Simulation summary

compound, case, theory, remark, result
gaseous YBr2, name: yttrium dibromide, B2GP-PLYP-D3(BJ)//ωB97X-D3(BJ), not checked against measurements, vertical ionization energy 6.66 eV; adiabatic ionization potential 6.57 eV; vertical electron affinity (VEA) 1.45 eV; electron affinity (adiabatic) 1.62 eV; vertical electron detachment energy of the anion 1.67 eV
gaseous CH2Cl2, name: dichloromethane, ωB97M-V//ωB97X-D3(BJ), -, vertical ionization energy 11.34 eV; adiabatic ionization potential 10.97 eV
gaseous HfF4(PMe3), name: tetrafluoro(trimethylphosphine)hafnium, ωB97M-V//ωB97X-D3(BJ), not checked against measurements, vertical ionization energy 9.96 eV; adiabatic ionization potential 8.52 eV
gaseous Sn(OH)4, name: tetrahydroxotin, r2SCAN-D4//ωB97X-D3(BJ), not checked against measurements, vertical ionization energy 10.71 eV; adiabatic ionization potential 10.23 eV; vertical electron affinity (VEA) 0.33 eV; electron affinity (adiabatic) 1.20 eV; vertical electron detachment energy of the anion 2.62 eV
gaseous CFCl3, name: trichlorofluoromethane, r2SCAN-D4//ωB97X-D3(BJ), this method's mean absolute error is over its lab check's limit, vertical ionization energy 11.07 eV
gaseous MoCl4(NCMe), name: (acetonitrile)tetrachloromolybdenum, B2GP-PLYP-D3(BJ)//ωB97X-D3(BJ), not checked against measurements, vertical ionization energy 7.94 eV; adiabatic ionization potential 7.87 eV; vertical electron affinity (VEA) 1.54 eV; electron affinity (adiabatic) 2.33 eV; vertical electron detachment energy of the anion 3.01 eV
gaseous RuCp(dmpd), "name: (cyclopentadienyl)(2,4-dimethylpentadienyl)ruthenium", PBE0-D3(BJ)//ωB97X-D3(BJ), not checked against measurements, vertical ionization energy 6.99 eV; adiabatic ionization potential 6.58 eV
gaseous MgCl, name: magnesium monochloride, PBE0-D3(BJ)//ωB97X-D3(BJ), not checked against measurements, vertical ionization energy 7.89 eV; adiabatic ionization potential 7.83 eV; vertical electron affinity (VEA) 1.40 eV; electron affinity (adiabatic) 1.51 eV; vertical electron detachment energy of the anion 1.61 eV